Computed values

| Crystal | Space group | Method | Result |
|---|---|---|---|
| CaPu₂Se₄ | I-42d, #122 | DFT (r2SCAN) | shortest Pu–Se bond length 2.96 Å; shortest Ca–Se bond length 2.97 Å |
| Ca₂TiRh₅Si₂ | P4/mbm, #127 | DFT (r2SCAN) | shortest Rh–Si bond length 2.38 Å; shortest Ti–Rh bond length 2.72 Å; shortest Ca–Si bond length 2.82 Å |
| Mg₅Rh₄Ga₂ | P-1, #2 | DFT (r2SCAN) | shortest Rh–Ga bond length 2.48 Å; shortest Mg–Rh bond length 2.62 Å |
| YSn₅ | Pmmn, #59 | DFT (r2SCAN) | Sn–Sn nearest-neighbor distance 3.10 Å; shortest Y–Sn bond length 3.18 Å |
| V₄CoIr₄ | I4/mmm, #139 | DFT (r2SCAN) | shortest V–Co bond length 2.59 Å; shortest V–Ir bond length 2.59 Å |
| Ca₅InAl₂ | I4/mcm, #140 | DFT (r2SCAN) | Al–Al nearest-neighbor distance 2.55 Å; shortest Ca–Al bond length 3.24 Å; shortest Ca–In bond length 3.43 Å |
| Pd₂Pt₂Zn | Immm, #71 | DFT (r2SCAN) | Pt–Pt nearest-neighbor distance 2.66 Å; shortest Pt–Zn bond length 2.72 Å; Pd–Pd nearest-neighbor distance 2.75 Å |
| Na₂Ca(CO₃)₂ | R-3, #148 | DFT (r2SCAN) | shortest C–O bond length 1.29 Å; shortest Ca–O bond length 2.33 Å; shortest Na–O bond length 2.34 Å |